| formula | space group | case | theory | calculated smallest direct gap [eV] |
|---|---|---|---|---|
| C6H4BrNO | No. 4 | at p = 2 GPa | rVV10 | 0.734 |